Computed values

rutile titania | DFT-PBEsol | formation energy -3.24 eV per atom [expt.: formation enthalpy = -945 kJ/mol (rutile, 298 K)]
MoSSe [P6$_3$mc] | TPSS (remark: doubtful: it includes the strain energy of another functional's geometry) | formation energy -0.75 eV per atom
Mo$_6$NiRu [Pm$\bar{3}$] | PET-OMat-S (machine-learned potential) | formation energy 0.04 eV per atom
Co$_3$Rh [P2$_1$/m] | SevenNet-l3i5 (machine-learned potential) | formation energy 0.00 eV per atom
CGe$_2$Si$_2$Zr [Cm] | PET-OMAD-S (machine-learned potential) | formation energy 0.11 eV per atom
Zn4GeSi3Sb8 [P-4] | DFT-PBE | formation energy 0.02 eV per atom
NaBaZrNbO6 [F-43m] | optB88-vdW | formation energy -3.25 eV per atom
AuSbP2O7 [C2] | DFT (r2SCAN) (remark: doubtful: it includes the strain energy of another functional's geometry) | formation energy -1.72 eV per atom
ordered Hf$_{0.75}$Ti$_{0.25}$O$_2$ [Pm$\bar{3}$m] | r2SCAN+rVV10 | formation energy -3.71 eV per atom
GeHgNa$_2$O$_4$ [Pmm2] | DFT-PBEsol | formation energy -1.20 eV per atom
ordered In$_{0.5}$Ga$_{0.5}$As$_{0.5}$P$_{0.5}$ [Pmm2] | DFT (LDA) | formation energy -0.27 eV per atom
ReNiSb [F-43m] | DFT-PBEsol | formation energy 0.63 eV per atom
AsGa$_4$N$_3$ [P3m1] | DFT (LDA) | formation energy -0.43 eV per atom
O$_4$TiW [P2$_1$/c] | LAK (remark: doubtful: it includes the strain energy of another functional's geometry) | formation energy -2.67 eV per atom
B$_3$InN$_4$ [Pmm2] | PET-MAD-S 1.6 (machine-learned potential) (remark: doubtful: it includes the strain energy of another functional's geometry) | formation energy -0.17 eV per atom
Hf$_2$O$_9$Pb$_3$Ti [P4/mmm] | DFT-PBE | formation energy -2.46 eV per atom